the reaction Ir(CH2CHCH2)3* → Ir(CH2CHCH2)2* + CH2CHCH2* on Ir(211) precovered with 7.7 O per nm², 1.82 nm² cell; optB88-vdW//rev-vdW-DF2 (remark: the same calculation in rev-vdW-DF2 missed its lab check on clean surfaces' barriers; it binds differently on the clean surface); transition-state energy relative to that on the clean surface, both referenced to the gas phase: 3.81 eV
reaction Mo(cyclo[C(CH2)CHCHCHCHCH])(PhMe)* → Mo(PhMe)* + cyclo[C(CH2)CHCHCHCHCH]* on Mo(110) precovered with 9.1 O per nm², slab cell with a surface area of 1.75 nm²; optB88-vdW//rev-vdW-DF2 (remark: the same calculation in rev-vdW-DF2 missed its lab check on clean surfaces' barriers; the saddle has no imaginary mode on a rigid slab; the clean surface was searched harder than the layer; the saddle is mainly another motion than the bond's breaking; it binds differently on the clean surface; the clean surface's cell may differ in width); transition-state energy relative to that on the clean surface, both referenced to the gas phase: 1.83 eV
N₂O(a) → N₂(a) + O(a) on Ru(0001) precovered with 0.6 p-cymene/nm², 1.59 nm² cell, cymene: p-cymene; r2SCAN+rVV10//rev-vdW-DF2 (remark: the same calculation in rev-vdW-DF2 missed its lab check on clean surfaces' barriers; the clean surface's value is doubtful; the clean surface's cell may differ in width); transition-state energy relative to that on the clean surface, both referenced to the gas phase: 0.04 eV